First-principles data

DFT-r2SCAN predicts that CsPdBr₃ (space group #12) (+1.5% biaxial strain in the (100) plane) has a distance from bromine to the furthest atom in its first coordination sphere of 2.468 Å and a strain along the (100) plane normal of -1.572 %.

DFT-r2SCAN gives ordered Rb₀.₅Li₀.₅Br (space group #71) (at 4.5 GPa) a distance from bromine to the furthest atom in its first coordination sphere of 2.435 Å and a ΔV/V0 of -16.11 %.